ZrAlCN [P4/mmm] | r2SCAN meta-GGA | cell volume per atom 11.2 Å^3/atom
Al | PW91 | N(E) within ~0.2 eV of E_F 0.410 states/eV per atom | shear modulus (VRH average) 28.54 GPa | E_VRH 75.97 GPa | second-order elastic constant C11 108.6 GPa | second-order elastic constant C12 58.04 GPa | second-order elastic constant C44 30.94 GPa [lab value: shear modulus 26.1 GPa (fcc, polycrystal), Young's modulus 70 GPa (thin rod), C11 108.2 GPa (single crystal, 293 K, isothermal), C12 61.3 GPa (cubic, single crystal, 298 K), C44 28.4 GPa (fcc, single crystal, 298 K)]
CoMnSSe [R3m] | GGA-PBEsol | formation enthalpy -0.27 eV per atom
Ga2Zn2Au [Ccc2], -1.5% biaxial strain in the (010) plane | GGA-PBE | cell length a 5.075 Å | cell length b 12.28 Å | c-axis length 5.737 Å | volumetric mass density 8.678 g/cm^3 | average nearest-neighbor distance 2.644 Å | minimum first-shell distance around Zn 2.631 Å